Calculated properties

Within HSE06, vacant O site in amorphous In–Ga–Zn oxide (In:Ga:Zn = 2:1:3) (remark: a learned potential made the glass; not checked against measurements) is found to have a σ over sites of the lowest single-hop barrier for vacancy migration, charge +2 of 0.27 eV.
Within HSE06 (relaxed in HSE06), interstitial H in amorphous In-Ga oxide (In:Ga = 3:1) (remark: a learned potential made the glass; not checked against measurements; in r2SCAN it would probably ionise first at some sites) is found to have a σ(Ea,min) over sites for a single metal-to-metal H hop, q = -1 of 0.33 eV.
hydrogen interstitial defect in a-In-Zn-O, In/Zn = 5/1 was studied in HISS (remark: a learned potential made the glass; not checked against measurements), where its standard deviation among sites of the lowest single-hop oxygen-to-oxygen proton hopping barrier, charge state +1 equals 0.30 eV.
interstitial H in amorphous In-Ga-Zn oxide (In:Ga:Zn = 1:3:2) was studied in HSE06 (relaxed in HSE06) (remark: a learned potential made the glass; not checked against measurements), where its standard deviation among sites of the lowest single-hop oxygen-to-oxygen proton hopping barrier, charge state +1 equals 0.23 eV.